First-principles data

1. Ga4GeSb2Se (space group I-42m), electrons: HSE06+SOC highest power factor over relaxation time (300 K) 4.1 ×10¹⁰ W/(m K² s), highest power factor over relaxation time (600 K) 13 ×10¹⁰ W/(m K² s), highest power factor over relaxation time (900 K) 28 ×10¹⁰ W/(m K² s)
2. LiGaS2 (space group Pna21), electrons: HSE06+SOC highest power factor over relaxation time (300 K) 18 ×10¹⁰ W/(m K² s), highest power factor over relaxation time (600 K) 34 ×10¹⁰ W/(m K² s), highest power factor over relaxation time (900 K) 50 ×10¹⁰ W/(m K² s)
3. orthorhombic NaCa4(BO3)3 (space group Ama2, No. 40), hole carriers: HSE06+SOC (remark: The holes are so heavy that they may hop rather than move in bands, which the calculation assumes) highest power factor over relaxation time (300 K) 6.5 ×10¹⁰ W/(m K² s), highest power factor over relaxation time (600 K) 5.1 ×10¹⁰ W/(m K² s), highest power factor over relaxation time (900 K) 4.1 ×10¹⁰ W/(m K² s)
4. tetragonal Ag2BeSnSe4 (space group I-4, No. 82), hole carriers: HSE06+SOC highest power factor over relaxation time (with a coefficient of at least 100 microvolt per K, 300 K) 10 ×10¹⁰ W/(m K² s)